Computed values

| Crystal | Case | Functional | Remark | ΔE‡ (forward) [eV] | Reverse energy barrier [eV] | Energy of reaction (final minus initial state) [eV] |
|---|---|---|---|---|---|---|
| C dangling bond on a top-layer C_Si antisite back-bonded to three C atoms near the polar-face SiO<sub>2</sub>/4H-SiC interface (model 4) | 0.9 Å into the 4H-SiC from interface 1, the Si face, (0001), of 4H-SiC against SiO2, total charge 0, reaction: C• + HCl → C-Cl + H | r²SCAN+rVV10 | one path at one site in one model; not checked against measurements | 1.33 | 0.07 | 1.26 |
| Si dangling bond with two Si and one O back bonds near the Si(001)/SiO<sub>2</sub> interface | 1.2 Å into the Si from interface 1, total charge -1, reaction: Si-H → H in one of that atom's back bonds | r²SCAN | one path at one site in one model; a carrier stays in the bands, so the reacting atoms have another charge; the same calculation in HSE06 missed its lab check | 1.99 | 0.09 | 1.90 |